First-principles data

We ran PBEsol on polar o-phase (Pca21) HfO2 containing uncompensated O vacancies at a site concentration of 3.12% ((111) film at +2% biaxial strain, Hf32O62 cell, uniform polarization reversal with oxygen crossing the cation planes, through Pbcm) (remark: the same calculation in r2SCAN+rVV10 missed its lab check; real films switch at far lower fields) and found that its E_c (intrinsic, max. path slope, forward) is 17.3 MV/cm and its ideal coercive field from the steepest point of the switching energy profile, backward is 17.3 MV/cm.

When an ordered monolayer of the amine C10H6F17N (R-NH2 → RNH2*, R = 1H,1H,2H,2H-perfluorodecyl) on bare θ-TaN(0001), ending in Ta (2.69 molecules per nm², 1 per cell) is calculated with rev-vdW-DF2 (remark: this kind of calculation missed its lab check; such tilts were far too large), the chain tilt angle from the surface normal is 50 deg.

We ran r²SCAN ΔSCF on r²SCAN+rVV10 geometries on a C atom (in C2H5; bonded to 2 H and C, and to Al of the surface) of reacted AlEt3 (split into C4H10Al (on Al and N) and C2H5 (on Al)) on clean AlN(10-10) (coverage 1.08 per nm²) (remark: its lab check passed, but had no case like this; other products may be lower) and found that its C 1s binding energy (referenced to the vacuum level of the adsorbate-free surface, calibrated to one measured line) is 288.24 eV.

We ran PBEsol on r²SCAN geometries on a germanium interstitial in WSi2 (space group I4/mmm) (remark: not checked against measurements; may not be converged with the cell's size; it pushes an atom of Si off its site) and found that its heat of solution of Ge from bulk germanium is 6.78 eV.

We ran HSE06 ΔSCF on r²SCAN+rVV10 geometries on an F atom (bonded to Si of the surface; F-surface Si 1.64 Å) of reacted XeF2 (split into Xe (with no bond to the surface) and 2 × F (on Si)) on Si(111), with one Cl on each top Si atom (coverage 0.87 per nm²) (remark: not checked against measurements; other products may be lower) and found that its ΔBE(F 1s) vs. F bonded to Xe in XeF2(g) is 0.32 eV.

We ran r²SCAN+rVV10 on the band of the bend of OH bonded to two Hf (mixed with the Hf-O stretch of OH bonded to two Hf; the lower in wavenumber of 2 such; one mode per cell) at the reacting site before the step O-HfCl3* + H2O → O-HfCl2(OH)* + HCl (earlier: HfCl4 binds at O-H and loses Cl as HCl) on hydroxylated monoclinic HfO2(-111), with 2.3 terminal OH and 2.3 bridging OH per nm² (1.3 nm² cell) (remark: such values missed their lab check in r2SCAN+rVV10) and found that its ν̃_harm is 490 cm-1 and its harmonic wavenumber after deuteration (H → D) is 384 cm-1.

We ran r²SCAN+rVV10//rev-vdW-DF2 on the CH2N* → HCN* + H* step on Al-terminated D0₂₃-ZrAl3(110) (remark: not checked against measurements) and found that its energy change of the surface reaction, each species adsorbed on its own is 0.75 eV.

When CH3OH(a) → CH3O(a) + H(a) on the Mo(110) surface with a preadsorbed chlorine density of 8.9 atoms/nm² (1.12 nm² cell) is calculated with r²SCAN+rVV10//rev-vdW-DF2 (remark: the same calculation in rev-vdW-DF2 missed its lab check on clean surfaces' barriers), the energy barrier for the surface reaction from the adsorbed initial state is 0.67 eV and the TS energy vs. gas-phase reactant is 0.43 eV.